{"formula": "BaSrIrO4", "sg": "I4mm", "case": "-1.2% biaxial strain in the (001) plane", "xc": "LDA", "mean density of states in a window of roughly ±0.2 eV centred on E_F [states/eV per atom]": 0.505}
{"formula": "tetragonal CoAl2", "sg": "#139", "xc": "PBEsol", "mean density of states in a window of roughly ±0.2 eV centred on E_F [states/eV per atom]": 0.468, "mean Fermi speed [10⁵ m/s]": 3.340, "Hill-averaged shear modulus G_H [GPa]": 70.60, "Young's modulus (Voigt–Reuss–Hill average) [GPa]": 183.4, "elastic tensor component C11 [GPa]": 186.2, "elastic tensor component C12 [GPa]": 157.1}
{"formula": "hexagonal TaSTe", "sg": "#187", "xc": "r²SCAN", "mean density of states in a window of roughly ±0.2 eV centred on E_F [states/eV per atom]": 1.069}
{"formula": "rock salt TiN", "xc": "PBEsol", "mean density of states in a window of roughly ±0.2 eV centred on E_F [states/eV per atom]": 0.401, "mean Fermi speed [10⁵ m/s]": 7.387, "Hill-averaged shear modulus G_H [GPa]": 196.9, "Young's modulus (Voigt–Reuss–Hill average) [GPa]": 485.6, "elastic tensor component C11 [GPa]": 644.6, "elastic tensor component C12 [GPa]": 133.2, "experiment": "shear modulus 210 GPa (polycrystal, 298 K), Young's modulus 450 GPa (298 K), C11 625 GPa (cubic), C12 165 GPa (cubic)"}
{"formula": "Zr2AlN MAX phase", "case": "biaxially strained by +0.8% in the (0001) plane", "xc": "PBEsol", "mean density of states in a window of roughly ±0.2 eV centred on E_F [states/eV per atom]": 0.381, "energy difference ΔE with respect to the unstrained lattice [meV per atom]": 1.700, "half-trace of the in-plane stress tensor (compression negative) [GPa]": 2.268}
{"formula": "trigonal AuCuSn2", "sg": "#164", "case": "biaxially strained by -2.4% in the (10-10) plane", "xc": "PBE", "mean density of states in a window of roughly ±0.2 eV centred on E_F [states/eV per atom]": 0.336, "mean Fermi speed [10⁵ m/s]": 11.07, "energy difference ΔE with respect to the unstrained lattice [meV per atom]": 7.636, "half-trace of the in-plane stress tensor (compression negative) [GPa]": -2.532}
{"formula": "orthorhombic PtIrSi2", "sg": "#31", "xc": "LDA (VWN)", "mean density of states in a window of roughly ±0.2 eV centred on E_F [states/eV per atom]": 0.132}
{"formula": "orthorhombic ZrHf2NbSi4", "sg": "#47", "xc": "vdW-DF-cx", "mean density of states in a window of roughly ±0.2 eV centred on E_F [states/eV per atom]": 0.514}
{"formula": "trigonal MoTeSe", "sg": "#156", "xc": "WC", "remark": "doubtful", "mean density of states in a window of roughly ±0.2 eV centred on E_F [states/eV per atom]": 0.320}
{"formula": "Ti2CSn MAX phase", "xc": "PBEsol", "mean density of states in a window of roughly ±0.2 eV centred on E_F [states/eV per atom]": 0.452}
{"formula": "orthorhombic CoCu2Al3", "sg": "#42", "case": "under an applied pressure of 5 GPa", "xc": "PW91", "mean density of states in a window of roughly ±0.2 eV centred on E_F [states/eV per atom]": 0.468}
{"formula": "monoclinic PtNiGeSi", "sg": "#11", "xc": "PBEsol", "mean density of states in a window of roughly ±0.2 eV centred on E_F [states/eV per atom]": 0.373}